Crystal; Space group; System; Method; Remark; Specific surface energy [J/m²]
MgLa₂PtO₆; P2₁/c, no. 14; (010) slab, t_film = 5.6 Å; r2SCAN; -; 1.58
Ta₂NbO₆; P4₂/mnm, no. 136; (100) slab, t_film = 9.9 Å; LDA; doubtful: it includes the strain energy of another functional's geometry; 1.62
FePdNi; I4mm, no. 107; (100) slab, t_film = 6.5 Å; PBEsol; -; 2.35
VNiGa; I4mm, no. 107; (110) slab, t_film = 7.5 Å; r2SCAN; -; 1.94
VMoAs₄; Cm, no. 8; (010) slab, t_film = 8.2 Å; PBEsol; -; 1.62
Zr5RuCo4; P4/mmm; (110) surface, 9.0 Å film; HSE06; doubtful: it includes the strain energy of another functional's geometry; 2.17
WCo3; I4/mmm; (100) surface, 5.3 Å film; MACE-MPA-0 (machine-learned potential); -; 3.01
BaSF; C2/m, no. 12; (100) slab, t_film = 5.9 Å; PBEsol; -; 0.63
stannite Ag₂CdGeSe₄; -; (100) slab, t_film = 5.9 Å; PBEsol; -; 0.50
Mo₂C (molybdenum hemicarbide); Pnnm, no. 58; (010) slab, t_film = 7.8 Å; HSE06; doubtful: it includes the strain energy of another functional's geometry; 3.28
MnPt₄Ni₅; P4/m, no. 83; (101) slab, t_film = 9.2 Å; vdW-DF-cx; doubtful: it includes the strain energy of another functional's geometry; 2.97
CoGe (cobalt monogermanide); Pnma, no. 62; (001) slab, t_film = 9.1 Å; optB86b-vdW; doubtful: it includes the strain energy of another functional's geometry; 2.08
Sc3P; Pnma; (010) surface, 8.3 Å film; r2SCAN; -; 1.56
Ru₂CoCuAl₂; P4/mmm, no. 123; (110) slab, t_film = 8.2 Å; SG4; doubtful: it includes the strain energy of another functional's geometry; 2.37
Sc₂HfGe₂; P4/mbm, no. 127; (100) slab, t_film = 7.1 Å; HSEsol; doubtful: it includes the strain energy of another functional's geometry; 2.08
ZrTaAlC; P6₃mc, no. 186; (10-10) slab, t_film = 8.2 Å; HSE12s; doubtful: it includes the strain energy of another functional's geometry; 2.81
TaPd; P4/nmm, no. 129; (100) slab, t_film = 8.2 Å; CHGNet 0.3.0 (machine-learned potential); -; 1.76
MoRuGe; P-6m2, no. 187; (11-20) slab, t_film = 10.5 Å; optPBE-vdW; doubtful: it includes the strain energy of another functional's geometry; 2.20
AgCd₂GaSe₄; I-42m, no. 121; (100) slab, t_film = 15.0 Å; MACE-MPA-0 (machine-learned potential); -; 0.46
TiW₄; I4/m, no. 87; (110) slab, t_film = 5.0 Å; HSE06; doubtful: it includes the strain energy of another functional's geometry; 4.15
AgCu₄; P4/nmm, no. 129; (001) slab, t_film = 17.1 Å; r2SCAN; doubtful: this method may have relaxed the cell to another structure than the given one; 0.98
Ti3WNi2; P4/mmm; (101) surface, 11.7 Å film; PBEsol; -; 2.72
Sc₂Cu₂Sn; Cmmm, no. 65; (110) slab, t_film = 11.8 Å; HSE06; doubtful: it includes the strain energy of another functional's geometry; 1.49
Ba₂Pt₂In; C2/c, no. 15; (100) slab, t_film = 10.1 Å; HSE06; doubtful: it includes the strain energy of another functional's geometry; 0.56